First-principles data

We ran DFT-r2SCAN on NbPtGe [Pnma, no. 62] and found that its ΔHf is -0.59 eV atom⁻¹.
When ordered CdS0.6Te0.4 [Imm2, no. 44] is calculated with r²SCAN+D3(BJ)-ATM, the mean atomic volume is 28.5 Å^3/atom.
We ran DFT-r2SCAN on the V_Ru (q = 0) defect (site 1 of 3) in Ru3IrCu2Al6 [P4mm, no. 99] (48-atom simulation cell, with respect to the elemental phases) and found that its formation enthalpy is 1.49 eV.
We ran DFT (LDA) on Sn substituting for Ge in KGeH3 [P21/m] (1 in 6) (remark: doubtful: it includes the strain energy of another functional's geometry) and found that its ΔE_sub is 0.35 eV.
When Cu substituting for Au in Au3Ag3Al2 [P-62m] (1 in 9) is calculated with DFT-HSE06, the ΔE_sub is 0.38 eV.
When ZrMoO4 (110) [I41/amd, no. 141] (film 3.5 angstroms in thickness) is calculated with DFT-HSE06, the avg. NN distance rNN is 1.970 Å, the vertical distance between the film's topmost and bottommost nuclei is 1.862 Å and the separation of the closest pair of atoms is 1.967 Å.
We ran LDA (VWN) on ordered Si0.5Ge0.25Sn0.25 [Pmm2, no. 25] (+1.5% biaxial strain in the (001) plane, {001} in the parent tetragonal cell) and found that its calculated gap between the highest occupied and lowest unoccupied levels is 0.000 eV.
When ZnPb2Sn2Te5 [Cm, no. 8] is calculated with WC (remark: doubtful: a reported test of magnetic order or of stability may not show what is said of it), the calculated energy band gap is 0.57 eV.